Computed values

| Crystal | Symmetry | System | Functional | Result | experiment |
|---|---|---|---|---|---|
| orthorhombic Ti4SiC2 | Cmcm | - | r2SCAN | cell volume per atom 12.7 Å^3/atom | - |
| trigonal Nb7S8 | P3m1 | - | r2SCAN | calculated density 5.93 g/cc; energy above the lowest-energy combination of other phases 54 meV/atom; cohesive energy per atom 5.75 eV atom⁻¹; density of states at the Fermi energy 0.56 per eV per atom | - |
| hexagonal Pr5Sn3 | P6_3/mcm | no spin | r2SCAN | ΔHf -0.81 eV atom⁻¹ | - |
| tetragonal Ag2BeSnTe4 | I-42m | - | r2SCAN+rVV10 | cell volume per atom 29.8 Å^3/atom | - |
| orthorhombic Co5Al6 | Immm | - | r2SCAN | calculated density 5.65 g/cc; energy above the lowest-energy combination of other phases 47 meV/atom; cohesive energy per atom 4.57 eV atom⁻¹; density of states at the Fermi energy 0.31 per eV per atom | - |
| ScIrO4 | P21/c | - | r2SCAN | calculated density 7.46 g/cc; energy above the lowest-energy combination of other phases 29 meV/atom; cohesive energy per atom 5.81 eV atom⁻¹ | - |
| triclinic TeSe | P1 | - | HSE06 | calculated electronic band gap 0.69 eV | Se0.5Te0.5 (alloy, P3121): optical gap = 0.75 eV (approximate, nominal composition, optical absorption) |
| hexagonal Ba3SnN | P6_3/mmc | - | r2SCAN+rVV10 | cell volume per atom 33.7 Å^3/atom | - |
| tetragonal Hf2ZrN4 | I-42d | - | the RPA on formation and cohesion (on r2SCAN's orbitals) | cohesive energy E_coh from ACFDT-RPA 7.05 eV atom⁻¹ | - |
| tetragonal Y3ZnIn2 | P4/mmm | - | PBEsol | calculated density 6.42 g/cc; energy above the lowest-energy combination of other phases -2 meV/atom; density of states at the Fermi energy 0.59 per eV per atom | - |
| hexagonal ScCo3B2 | P6/mmm | - | r2SCAN | maximum local moment m_max 0.55 Bohr magnetons; magnetization 0.00 T; unsigned degree of spin polarisation at EF 0.00 %; min(E_non-FM) − EFM -12 meV per magnetic atom | - |
| Mn5Fe | Cmmm | (010) surface | r2SCAN | surface energy σ 1.84 J/m² | - |